Zn5La4Ca (No. 123), (110) facet, 7.8 Å thick by DFT-HSE06 (remark: doubtful: it includes the strain energy of another functional's geometry) -> E_surf 0.8 J m⁻²
CsO (Cmce), (110) surface, 8.0 Å film by MS1 (remark: doubtful: it includes the strain energy of another functional's geometry) -> E_surf 0.2 J m⁻²
beta-PtO2, (100) facet, 8.9 Å thick by DFT-HSE06 (remark: doubtful: it includes the strain energy of another functional's geometry) -> E_surf 2.1 J m⁻²
Pd5Sc4Y (No. 123), (110) facet, 9.4 Å thick by PET-OMAD-S (machine-learned potential) -> E_surf 1.1 J m⁻²
BiPd4As3 (No. 44), (010) facet, 6.0 Å thick by HSE12s (remark: doubtful: it includes the strain energy of another functional's geometry) -> E_surf 1.0 J m⁻²
GaRaAs (No. 156), (11-20) facet, 13.1 Å thick by PET-MAD-S 1.6 (machine-learned potential) -> E_surf 0.4 J m⁻²
CdSr2TeO6 (No. 12), (010) facet, 5.7 Å thick by DFT-r2SCAN -> E_surf 1.1 J m⁻²
Sc6PtTe2 (P-62m), (10-10) surface, 13.4 Å film by DFT (LDA) (remark: doubtful: it includes the strain energy of another functional's geometry) -> E_surf 1.1 J m⁻²
cryolite-type ScNa3F6, (001) facet, 4.1 Å thick by HISS (remark: doubtful: it includes the strain energy of another functional's geometry) -> E_surf 0.4 J m⁻²
YB2C2 (No. 140), (101) facet, 6.4 Å thick by optB86b-vdW (remark: doubtful: it includes the strain energy of another functional's geometry) -> E_surf 2.0 J m⁻²
Pd3Ti5 (No. 123), (110) facet, 4.1 Å thick by N12 (remark: doubtful: it includes the strain energy of another functional's geometry) -> E_surf 2.0 J m⁻²
ordered Zr0.5Ti0.5Pd (No. 123), (110) facet, 13.0 Å thick by HSEsol (remark: doubtful: it includes the strain energy of another functional's geometry) -> E_surf 1.7 J m⁻²
Pb3SeTe2 (No. 15), (010) facet, 6.7 Å thick by DFT-HSE06 (remark: doubtful: it includes the strain energy of another functional's geometry) -> E_surf 0.5 J m⁻²
HfLaGe3 (No. 194), (11-20) facet, 12.8 Å thick by SOGGA (remark: doubtful: it includes the strain energy of another functional's geometry) -> E_surf 1.5 J m⁻²
Ni2PdPt (No. 160), (11-20) facet, 5.3 Å thick by EAM (force field) -> E_surf 2.2 J m⁻²
Zn5Ag4Hf (No. 123), (110) facet, 6.5 Å thick by r2SCAN+D3(BJ)-ATM (remark: doubtful: it includes the strain energy of another functional's geometry) -> E_surf 1.4 J m⁻²
Ni2PtCo3 (No. 141), (001) facet, 5.3 Å thick by DFT-r2SCAN -> E_surf 2.5 J m⁻²
CaSr2BaSb2O (No. 107), (100) facet, 12.3 Å thick by DFT-PBEsol -> E_surf 0.7 J m⁻²
HfNi2Ge2 (No. 139), (100) facet, 3.8 Å thick by DFT-PBEsol -> E_surf 1.8 J m⁻²
Rh4FeSi2 (No. 166), (10-11) facet, 10.4 Å thick by DFT-HSE06 (remark: doubtful: it includes the strain energy of another functional's geometry) -> E_surf 2.2 J m⁻²
SnIn2TeO8 (No. 65), (100) facet, 10.0 Å thick by HISS+SOC (remark: doubtful: it includes the strain energy of another functional's geometry) -> E_surf 2.8 J m⁻²
TaW5Mo (Fmm2), (010) surface, 11.2 Å film by EAM (force field) -> E_surf 2.4 J m⁻²
Al3FeZr3Si2 (No. 189), (10-10) facet, 5.7 Å thick by r2SCAN+rVV10 -> E_surf 1.8 J m⁻²
Ti5CN4 (No. 139), (110) facet, 6.3 Å thick by DFT-PBEsol -> E_surf 1.6 J m⁻²